Simulation summary

According to GGA-PBEsol, PdTe2 (palladium ditelluride) (space group No. 164) (sheared by +1.12% between the [1-100] and [0001] axes) (remark: without LO-TO splitting) has a maximum zone-center phonon frequency (no LO-TO splitting) of 186 cm^-1.
At the GGA-PBEsol level, YRbOTe (space group No. 25) (ε_biax = -2.25% in the (001) plane) shows a lattice parameter a of 3.793 Å, a b-axis lattice constant of 5.214 Å, a cell parameter along the c axis of 6.520 Å, a mass density of 4.095 g/cm^3, an average nearest-neighbor distance ⟨dNN⟩ of 2.519 Å and a smallest first-neighbour distance of yttrium of 2.127 Å.
According to GGA-PBE, Sn3GeSi2N8 (space group No. 6) (ε_biax = -2.25% in the (001) plane) has an energy relative to the unstrained structure of 10.79 meV per atom and a mean biaxial stress (tension positive) of -5.484 GPa.
According to DFT-LDA, Mn2HfSr3O9 (space group No. 99) (ε_biax = -0.75% in the (001) plane) has a magnetic moment of 0.00 μB/atom.
According to PBE+D3(BJ), BiCuTe2 (space group No. 160) has an electronic DOS in a window of about ±0.2 eV centered on the Fermi energy of 0.299 states/eV per atom.
According to r2SCAN+D3(BJ), trigonal selenium (ε_biax = +2% in the (0001) plane) has a cell parameter along the c axis of 4.980 Å, a mass density of 4.687 g/cm^3, an average nearest-neighbor distance ⟨dNN⟩ of 2.377 Å, a smallest first-neighbour distance of selenium of 2.377 Å, a longest Se bond length in the first coordination shell of 2.377 Å and an out-of-plane strain ε⊥ for the (0001) orientation of -0.847 %. Experimentally, unstrained Se (grey, P3121) has a density of 4810 kg/m³. Experimentally, unstrained Se (grey, hexagonal (A8), P3121) has a = 4.364, c = 4.959 Å (293 K).
At the PET-MAD-S 1.6 (machine-learned potential) level, GaAlAsSb (space group P3m1) (+2.4% uniaxial strain along [1-100]) (remark: without LO-TO splitting) shows a maximum zone-center phonon frequency (no LO-TO splitting) of 352 cm^-1.
At the GGA-PBEsol level, Zn2InAlO5 (space group P63/mmc) (+2% biaxial strain in the (0001) plane) shows a mean atomic volume of 11.6 Å³ per atom.
According to GGA-PBE, InSn (space group Cmme) has a longest In bond length in the first coordination shell of 3.531 Å.
At the rVV10 level, MoSe2 (molybdenum diselenide) (space group No. 160) (using the MoS2 cell parameters) shows a lowest optical phonon frequency at Γ (imaginary shown as negative) of 171.6 cm^-1.
At the GGA-PBE level, Al2NP (space group No. 156) (ε_biax = +2.4% in the (10-10) plane) shows a calculated Eg of 0.00 eV.
At the GGA-PBEsol level, calcite-type SrCO3 (space group R-3c) (+3% uniaxial strain along [1-100]) shows an energy relative to the unstrained structure of 2.287 meV per atom and a uniaxial stress σ (positive in tension) of 1.837 GPa.